transition-state theory on r2SCAN+rVV10 run on (0001) face of beta-Si3N4 with a mixed termination of 6.0 Cl and 6.0 NH per square nanometre, reaction N-H* + RuO4 → N-RuO3(OH)*, surface cell area 1.50 nm², p = 10 Pa (remark: this method missed its lab check on sticking probabilities; with estimated vibrations) finished: log10 of the attempt frequency for reaction from the adsorbed state in s⁻¹ at 250 °C = 11.4, common logarithm of the forward reaction rate coefficient (per second, from the adsorbed state) at 250 °C = -17.6
transition-state theory on r2SCAN+rVV10 run on native cobalt oxide, modelled as wurtzite CoO(0001) with 5.7 bridging OH/nm², reaction Ru(tmm)(CO)3 → Ru(tmm)(CO)2* + CO (Ru(tmm)(CO)3 = tricarbonyl(trimethylenemethane)ruthenium) at a full inhibitor layer of (dimethylamino)trimethylsilane (bound by SiMe3(NMe2) + H* → SiC3H9* + C2H7N; 2.8 per nm²), less one molecule per cell,, surface cell area 1.40 nm², p = 10 Pa (remark: not checked against measurements; with estimated vibrations) finished: log10 of the attempt frequency for reaction from the adsorbed state in s⁻¹ at 250 °C = 13.0, common logarithm of the forward reaction rate coefficient (per second, from the adsorbed state) at 250 °C = -4.5
transition-state theory on r2SCAN+rVV10 run on clean (0001) facet of Ru, reaction RuO4 → RuO3* + O* at a full inhibitor layer of octylphosphonic acid (bound by OctPO3H2 → PC8H18O3* + ½ H2; 5.7 per nm²), surface cell area 1.57 nm², p = 10 Pa (remark: not checked against measurements; from a constrained structure, not a true saddle; its electronic state is in doubt; the top may be a constrained point on the way into the layer; with estimated vibrations) finished: log10 of the attempt frequency for reaction from the adsorbed state in s⁻¹ at 250 °C = 12.1, common logarithm of the forward reaction rate coefficient (per second, from the adsorbed state) at 250 °C = -14.1
transition-state theory on r2SCAN+rVV10 run on bare Mo(110), reaction MoF6 → MoF4* + F* + F* at a full inhibitor layer of 3-hexyne (bound by hexyne → C6H9* + ½ H2; 3.3 per nm²), 1.54 nm² cell, gas at 10 Pa (remark: not checked against measurements; from a constrained structure, not a true saddle; the adsorbed precursor is ionized, so this holds only at about one per cell; the inhibitors move aside, over an unknown barrier; the top is only an upper limit; the top may be a constrained point on the way into the layer; with estimated vibrations) finished: log10 of the attempt frequency for reaction from the adsorbed state in s⁻¹ at 400 °C = 12.3, common logarithm of the forward reaction rate coefficient (per second, from the adsorbed state) at 400 °C = 7.7
transition-state theory on r2SCAN+rVV10 run on clean (110) facet of Cu, reaction MoCl5 → MoCl5* (between the inhibitors) at a full inhibitor layer of butanethiol (bound by BuSH → C4H9S* + ½ H2; 5.6 per nm²), less one molecule per cell,, surface cell area 1.08 nm², p = 10 Pa (remark: not checked against measurements; from a constrained structure, not a true saddle; the adsorbed precursor is ionized, so this holds only at about one per cell; the inhibitors move aside, over an unknown barrier; the top may be a constrained point on the way into the layer; with estimated vibrations) finished: log10 of the attempt frequency for reaction from the adsorbed state in s⁻¹ at 400 °C = 12.2, common logarithm of the forward reaction rate coefficient (per second, from the adsorbed state) at 400 °C = 9.5
transition-state theory on r2SCAN+rVV10 run on clean (110) facet of W, reaction [C5H7O2]* + Hf(MeCp)2Me2 → Me* + [C5H7O2]Hf(MeCp)2Me* (Hf(MeCp)2Me2 = dimethylbis(methylcyclopentadienyl)hafnium) at a full inhibitor layer of acetylacetone (enol) (bound by Hacac → C5H7O2* + ½ H2; 2.7 per nm²), surface cell area 1.48 nm², p = 10 Pa (remark: not checked against measurements; a higher saddle may lie on the way; an unconfirmed saddle; with estimated vibrations) finished: log10 of the attempt frequency for reaction from the adsorbed state in s⁻¹ at 250 °C = 11.3, common logarithm of the forward reaction rate coefficient (per second, from the adsorbed state) at 250 °C = -10.3
transition-state theory on r2SCAN+rVV10 run on TiN(111) covered by a complete O layer continuing the N sublattice, with H on one third of the O atoms, reaction O-H* + Ru(C6H6)(chd) → O-Ru(chd)(C6H6·H)* (Ru(C6H6)(chd) = (benzene)(1,3-cyclohexadiene)ruthenium), surface cell area 0.93 nm², p = 10 Pa (remark: this method missed its lab check on sticking probabilities; with estimated vibrations) finished: log10 of the attempt frequency for reaction from the adsorbed state in s⁻¹ at 250 °C = 13.3, common logarithm of the forward reaction rate coefficient (per second, from the adsorbed state) at 250 °C = -5.7
transition-state theory on r2SCAN+rVV10 run on OH- and H-passivated Si(100)-(2×1) with one of each on every dimer and the OH groups lined up on a single side of the row, reaction O-[C3H9Si]* + HfCl4 → O-HfCl3* + [C3H9Si]Cl at a full inhibitor layer of (dimethylamino)trimethylsilane (bound by SiMe3(NMe2) + H* → SiC3H9* + C2H7N; 3.4 per nm²), less one molecule per cell,, surface cell area 1.18 nm², p = 10 Pa (remark: not checked against measurements; with estimated vibrations) finished: log10 of the attempt frequency for reaction from the adsorbed state in s⁻¹ at 250 °C = 13.1, common logarithm of the forward reaction rate coefficient (per second, from the adsorbed state) at 250 °C = -7.9
transition-state theory on r2SCAN+rVV10 run on amorphous HfO2 with 6.7 OH/nm², reaction O-[C3H9Si]* + GaCl3 → O-GaCl2* + [C3H9Si]Cl at a full inhibitor layer of (dimethylamino)trimethylsilane (bound by SiMe3(NMe2) + H* → SiC3H9* + C2H7N; 2.5 per nm²), surface cell area 1.19 nm², p = 10 Pa (remark: not checked against measurements; one patch of a glass that a learned potential made; with estimated vibrations) finished: log10 of the attempt frequency for reaction from the adsorbed state in s⁻¹ at 250 °C = 13.1, common logarithm of the forward reaction rate coefficient (per second, from the adsorbed state) at 250 °C = -5.9
transition-state theory on r2SCAN+rVV10 run on unpassivated (010)-oriented NiSi (Pnma axes, with b the smallest lattice constant), reaction HfCp(NMe2)3 → Hf(NMe2)3* + C5H5* (with further changes of bonds; HfCp(NMe2)3 = (cyclopentadienyl)tris(dimethylamido)hafnium), surface cell area 1.13 nm², p = 10 Pa (remark: this method missed its lab check on sticking probabilities; a lower path may exist; crowded by its periodic images; other bonds change too; the slab has a lower form; with estimated vibrations) finished: log10 of the attempt frequency for reaction from the adsorbed state in s⁻¹ at 250 °C = 11.3, common logarithm of the forward reaction rate coefficient (per second, from the adsorbed state) at 250 °C = -3.8
transition-state theory on r2SCAN+rVV10 run on α-cristobalite SiO2(101) surface with 4.9 OCH3 groups per nm², reaction HfCl4 → HfCl3* + Cl* (opening one of the surface's Si-O bonds), surface cell area 1.63 nm², p = 10 Pa (remark: this method missed its lab check on sticking probabilities; a higher saddle may lie on the way; with estimated vibrations) finished: log10 of the attempt frequency for reaction from the adsorbed state in s⁻¹ at 250 °C = 11.3, common logarithm of the forward reaction rate coefficient (per second, from the adsorbed state) at 250 °C = -5.4
transition-state theory on r2SCAN+rVV10 run on amorphous MoO3 with 4.1 OH per nm² (a model of molybdenum's native oxide), reaction Mo(C6H6)2 → Mo(C6H6)* + C6H6, 1.46 nm² cell, gas at 10 Pa (remark: this method missed its lab check on sticking probabilities; a higher saddle may lie on the way; a lower path may exist; from a constrained structure, not a true saddle; its electronic state is in doubt; one patch of a glass that a learned potential made; other bonds change too; the path was followed in a higher electronic state; with estimated vibrations) finished: log10 of the attempt frequency for reaction from the adsorbed state in s⁻¹ at 250 °C = 15.0, common logarithm of the forward reaction rate coefficient (per second, from the adsorbed state) at 250 °C = 3.1
transition-state theory on r2SCAN+rVV10 run on hydroxylated (0001) surface of wurtzite ZnO with 5.6 bridging OH groups per nm², reaction MoO2Cl2 → MoO2Cl* + Cl* at a full inhibitor layer of aniline (bound by aniline + OH* → C6H6N* + H2O; 4.9 per nm²), surface cell area 1.44 nm², p = 10 Pa (remark: not checked against measurements; from a constrained structure, not a true saddle; the polar slab has an unscreened field; with estimated vibrations) finished: log10 of the attempt frequency for reaction from the adsorbed state in s⁻¹ at 400 °C = 11.1
transition-state theory on r2SCAN+rVV10 run on amorphous Ta2O5 with 4.7 OH per nm² after the reaction O-H* + Mo(PhEt)2 → O-Mo(PhEt)(PhEt·H)*, reaction Mo(PhEt)(PhEt·H)* + H2 → MoH(PhEt)(PhEt·H)* + H* (with that H on an atom that held the fragment), surface cell area 1.27 nm², p = 10 Pa (remark: not checked against measurements; a higher saddle may lie on the way; a lower path may exist; includes a rearrangement of the surface; one patch of a glass that a learned potential made; the adsorbed and transition states count from slightly different forms of the surface; the precursor's own reaction is doubtful; the reference surface isn't in its lowest form; the slab has a lower form; the surface rearranged as it relaxed; with estimated vibrations) finished: log10 of the attempt frequency for reaction from the adsorbed state in s⁻¹ at 250 °C = 13.3, common logarithm of the forward reaction rate coefficient (per second, from the adsorbed state) at 250 °C = 1.4
transition-state theory on r2SCAN+rVV10 run on amorphous WO3 with 4.1 OH per nm² (a model of tungsten's native oxide), carrying the product of MoO2(acac)2 → MoO2(acac)* + acac*, reaction MoO2(acac)* + H2 → (MoO2(acac)·H2)* (with its H-H bond parted), surface cell area 1.46 nm², p = 10 Pa (remark: not checked against measurements; a spin crossing wasn't calculated; one patch of a glass that a learned potential made; the path was followed in a higher electronic state; the precursor's own reaction is doubtful; with estimated vibrations) finished: log10 of the attempt frequency for reaction from the adsorbed state in s⁻¹ at 250 °C = 10.2, common logarithm of the forward reaction rate coefficient (per second, from the adsorbed state) at 250 °C = -5.4
transition-state theory on r2SCAN+rVV10 run on bare cubic TaN(100), distorted, reaction aniline → NHPh* + H* (by N-H scission, on the surface's metal atoms), 1.54 nm² cell, gas at 10 Pa (remark: this method missed its lab check on sticking probabilities; a structure isn't fully relaxed; the ideal slab's distortion is peculiar to this cell; with estimated vibrations) finished: log10 of the attempt frequency for reaction from the adsorbed state in s⁻¹ at 250 °C = 14.2, common logarithm of the forward reaction rate coefficient (per second, from the adsorbed state) at 250 °C = 0.0
transition-state theory on r2SCAN+rVV10 run on Si0.5Ge0.5(100), with OH on each dimer's Si and H on its Ge, on alternate sides of the row, reaction Ge-H* + MoOCl4 → Ge-MoOCl3* + HCl, 1.22 nm² cell, gas at 10 Pa (remark: this method missed its lab check on sticking probabilities; an electron probably moves on adsorption; one random arrangement of the alloy; with estimated vibrations) finished: log10 of the attempt frequency for reaction from the adsorbed state in s⁻¹ at 250 °C = 12.5, common logarithm of the forward reaction rate coefficient (per second, from the adsorbed state) at 250 °C = 3.3
transition-state theory on r2SCAN+rVV10 run on bare Rh(111), reaction [C6H5N]H* + Ru(EtCp)2 → [C6H5N]Ru(EtCp)* + EtCpH (Ru(EtCp)2 = bis(ethylcyclopentadienyl)ruthenium) at a full inhibitor layer of aniline (bound by aniline → C6H6N* + ½ H2; 3.0 per nm²), less one molecule per cell,, 0.99 nm² cell, gas at 10 Pa (remark: not checked against measurements; an unconfirmed saddle; r2SCAN+rVV10's magnetism here may be an artefact; with estimated vibrations) finished: log10 of the attempt frequency for reaction from the adsorbed state in s⁻¹ at 250 °C = 13.0, common logarithm of the forward reaction rate coefficient (per second, from the adsorbed state) at 250 °C = -10.7
transition-state theory on r2SCAN+rVV10 run on hydroxylated rutile SnO2(110) (4.7 terminal and 4.7 bridging OH per nm²), reaction O-[C3H9Si]* + MoCl5 → O-MoCl4* + [C3H9Si]Cl at a full inhibitor layer of (dimethylamino)trimethylsilane (bound by SiMe3(NMe2) + H* → SiC3H9* + C2H7N; 2.3 per nm²), less one molecule per cell,, surface cell area 1.29 nm², p = 10 Pa (remark: not checked against measurements; a higher saddle may lie on the way; an unconfirmed saddle; sensitive to the slab's thickness; with estimated vibrations) finished: log10 of the attempt frequency for reaction from the adsorbed state in s⁻¹ at 400 °C = 13.2, common logarithm of the forward reaction rate coefficient (per second, from the adsorbed state) at 400 °C = -15.5
transition-state theory on r2SCAN+rVV10 run on disordered RuO2 layer on Ru(0001), with 3.8 OH per nm² (a model of ruthenium's native oxide), reaction Ru(tmm)(CO)3 → Ru(tmm)(CO)2* + CO (Ru(tmm)(CO)3 = tricarbonyl(trimethylenemethane)ruthenium) at a full inhibitor layer of acetic acid (bound by AcOH + OH* → C2H3O2* + H2O; 3.8 per nm²), 1.57 nm² cell, gas at 10 Pa (remark: not checked against measurements; from a constrained structure, not a true saddle; one patch of a glass that a learned potential made; the true top may be higher; with estimated vibrations) finished: log10 of the attempt frequency for reaction from the adsorbed state in s⁻¹ at 250 °C = 12.8
transition-state theory on r2SCAN+rVV10 run on clean (0001) facet of Co, reaction HfCp2Cl2 → Hf(C5H5)2Cl* + Cl* (HfCp2Cl2 = dichlorobis(cyclopentadienyl)hafnium), surface cell area 0.84 nm², p = 10 Pa (remark: this method missed its lab check on sticking probabilities; a higher saddle may lie on the way; crowded by its periodic images; the adsorbed molecule has a nearly broken bond) finished: log10 of the attempt frequency for reaction from the adsorbed state in s⁻¹ at 250 °C = 12.0, common logarithm of the forward reaction rate coefficient (per second, from the adsorbed state) at 250 °C = 10.8
transition-state theory on r2SCAN+rVV10 run on OH-terminated 4H-SiC(0001) (one OH per surface Si atom), reaction O-H* + HfCp(NMe2)3 → O-Hf(NMe2)3* + CpH (HfCp(NMe2)3 = (cyclopentadienyl)tris(dimethylamido)hafnium), surface cell area 0.98 nm², p = 10 Pa (remark: this method missed its lab check on sticking probabilities; on the hexagonally stacked one of this polytype's two terraces; the saddle may be that of another motion; with estimated vibrations) finished: log10 of the attempt frequency for reaction from the adsorbed state in s⁻¹ at 250 °C = 11.5, common logarithm of the forward reaction rate coefficient (per second, from the adsorbed state) at 250 °C = -7.2